1. geikielite (magnesium titanate), manganese replacing titanium (Mn_Ti), 1 in 14: r²SCAN computed maximum gap around the Fermi energy 3.055 eV, computed HOMO-LUMO energy gap ΔE_HL 3.055 eV; vs expt.: undoped MgTiO3 (R-3): band gap 3.7 eV (298 K)
2. CeAl, slab cut parallel to the (110) plane, about 9 Å thick, with La for the outermost Ce: rVV10 N(E) within ~0.2 eV of E_F 2.353 states/eV per atom, electron spin polarization in an energy window around E_F 47.69 %, largest atomic spin magnetic moment 0.710 μB
3. Mg4SeTe3 [R3m], (11-20) surface, 11.2 Å film: HSEsol computed E_g (direct) 3.151 eV
4. MgCo2P2 [Fmmm]: LDA atomic volume 12.2 Å³/atom
5. Cu3Al [P63/mmc], (0001) surface, 8.4 Å film: r²SCAN computed electronic band gap 0.00 eV
6. Sr2IrGa2 [C2/m], neutral Ga vacancy (9-fold site), 30-atom cell: HSE N(E) within ~0.4 eV of E_F 0.542 states/eV per atom
7. V2AgO6 (100) surface [P-1], 6.9 Å film: r²SCAN (remark: doubtful) E_vac − E_CBM 6.63 eV
8. BeCu2I4 (101) surface [I-42m], 10.5 Å film: WC computed electronic band gap 2.47 eV
9. Hf6C5O [C2/m]: HSE (remark: doubtful) N(E) within ~0.4 eV of E_F 0.173 states/eV per atom
10. MgY2HfO6 [P2_1/c]: HSE shortest interatomic contact 2.058 Å
11. LaRhAl11 [P-1], neutral aluminum vacancy (V_Al) (next to 12 Al, 1 La and 1 Rh), 26-atom cell: r²SCAN average outward breathing displacement of the defect's nearest neighbours -0.019 Å, greatest distance moved by any host atom 0.174 Å
12. HfSnGe2O8 [Cmmm], N substituting for O (next to 2 Ge and 1 Hf), 1 in 32: LDA M_tot per cell 1 μB, largest atomic spin magnetic moment 0.556 μB
13. magnesium cyanamide [R-3m], chromium replacing magnesium (Cr_Mg), 1 in 16: SCAN0 (remark: doubtful) computed maximum gap around the Fermi energy 3.649 eV
14. ZrSnO4 [Pmma]: GGA-PBEsol atomic volume 12.5 Å³/atom
15. Pu4S3OF4 [I-42m]: r²SCAN (remark: doubtful) N(E) within ~0.4 eV of E_F 0.679 states/eV per atom, electron spin polarization in an energy window around E_F 100 %
16. IrCo3Ni4 [C2/m]: GGA-PBEsol N(E) within ~0.4 eV of E_F 1.238 states/eV per atom, electron spin polarization in an energy window around E_F -49.59 %, largest atomic spin magnetic moment 1.736 μB
17. Mg3ZnAl [C2/m], (110) surface, 16.7 Å film: HSE workfunction 3.78 eV
18. Y5AuSe4 [I4/m], zirconium replacing yttrium (Zr_Y) (next to 2 Au and 4 Se), 1 in 20: r²SCAN ΔE_sub 1.23 eV
19. Nb3WSeTe7 [Cm]: rVV10 cell parameter a 6.350 Å, unit-cell edge length b 3.666 Å, unit-cell parameter c 27.88 Å
20. Fe2PdAl2B2 [Cmmm], (100) surface, 4.3 Å film: HSE N(E) within ~0.2 eV of E_F 0.280 states/eV per atom, electron spin polarization in an energy window around E_F 7.57 %, largest atomic spin magnetic moment 2.678 μB
21. AuInSn2 (11-20) surface [R3m], 8.7 Å film: PET-OMAD-S (machine-learned potential) surface formation energy 0.45 J m-2
22. Mg3TiNi4 [P4/mmm], copper replacing nickel (Cu_Ni) (9-fold site), 1 in 16: HSE (remark: doubtful: it includes the strain energy of another functional's geometry) ΔE_sub 0.60 eV
23. GeNb2SiSb2 [P-4m2]: TM N(E) within ~0.4 eV of E_F 0.239 states/eV per atom
24. AuSbS2 (001) surface [P-1], 11.9 Å film: GGA-PBEsol computed electronic band gap 0.86 eV
25. bcc niobium, substitutional lanthanum dopant (La_Nb), 1 in 32: GGA-PBEsol N(E) within ~0.4 eV of E_F 1.368 states/eV per atom
26. CaTi2IrO8 [Cmmm]: rev-vdW-DF2 N(E) within ~0.4 eV of E_F 0.416 states/eV per atom
27. HfZrGe2O8 [P-1]: SevenNet-l3i5 (machine-learned potential) transverse elastic wave velocity in the polycrystal 3.870 km/s, Debye temperature from elastic wave velocities 572.5 K
28. BiTeSe4 [P-1], sheet, 2 layers: r2SCAN+D3(BJ) (remark: doubtful: the cells may differ in a second way, such as a distortion that only some of them made, so their differences needn't come from the stated change) cleavage energy E_cl 0.38 J m-2
29. TaNb2Mo5C8 [Pm]: r²SCAN atomic volume 10.8 Å³/atom
30. K3CrO8 [I-42m]: SCAN computed maximum gap around the Fermi energy 2.393 eV, computed HOMO-LUMO energy gap ΔE_HL 2.393 eV
31. BaYSe2F [P4/mmm], neutral O interstitial, 30-atom cell, from the pure elements: HSE (remark: doubtful: it includes the strain energy of another functional's geometry) E_form -1.24 eV
32. cadmium iodide, silver replacing cadmium (Ag_Cd) in a sheet, 1 in 16: optPBE-vdW computed maximum gap around the Fermi energy 2.092 eV, computed HOMO-LUMO energy gap ΔE_HL 0.000 eV